At the r²SCAN level, YScAg4 in C2/m (+1% biaxial strain in the (010) plane) shows a calculated band gap of 0.0 eV.
According to DFT-LDA, CaO$_{3}$ in Aea2, No. 41 ((001) in-plane biaxial strain of +1%) has an E$_{strain}$ of 1.104 meV/atom and a ⟨σ$_{∥}$⟩ (tension positive) of 1.556 GPa.
At the AM05 level, InBSb$_{2}$ in P-4m2, No. 115 (uniaxially strained by +2% along [100], zero transverse strain) shows a D(E) averaged from about 0.2 eV below to about 0.2 eV above E$_{F}$ of 0.129 states/eV per atom.
At the HSE level, SrSnS$_{2}$ in R-3m, No. 166 (remark: without LO-TO splitting) shows a highest optical phonon frequency at Γ of 244 cm^-1.